First-principles data

Hf₅Rh₄Pd (P4/mmm, tetragonal) / r²SCAN / ε_2^inter(3 eV): 6.8 / ε_2^inter(5 eV): 13
Ti2V4Si3C3 (C2/c) / r²SCAN / ε_2^inter(0.5 eV): 73 / ε_2^inter(0.75 eV): 44 / ε_2^inter(1 eV): 34 / ε_2^inter(1.25 eV): 25 / ε_2^inter(1.5 eV): 18 / ε_2^inter(2 eV): 17
ScTaCoRu (F4̄3m, cubic) / r²SCAN / ε_2^inter(0.5 eV): 67 / ε_2^inter(0.75 eV): 32 / ε_2^inter(1 eV): 24 / ε_2^inter(1.25 eV): 21 / ε_2^inter(1.5 eV): 18 / ε_2^inter(2 eV): 21
Sr3PdIn3Sn2 (P-62m) / r²SCAN / ε_2^inter(0.5 eV): 19 / ε_2^inter(0.75 eV): 21 / ε_2^inter(1 eV): 30 / ε_2^inter(1.25 eV): 35 / ε_2^inter(1.5 eV): 25 / ε_2^inter(2 eV): 20